First-principles data

Formula & Space group & Case & Functional & Volume [Å³/atom] \\
\hline
Al1 Se1 Si1 & R$\bar{3}$m, No. 166 & - & DFT (LDA) & 23.0 \\
Ru2AlNi & Pmm2 & - & MACE-MPA-0 (machine-learned potential) & 13.3 \\
In2 O6 Ti1 Zn1 & R3, No. 146 & -3% uniaxial strain along [0001] & SevenNet-l3i5 (machine-learned potential) & 12.1 \\
Cd1 Cu2 Ru2 Zn3 & Fmmm, No. 69 & +1% biaxial strain in the (001) plane & AM05 & 13.5 \\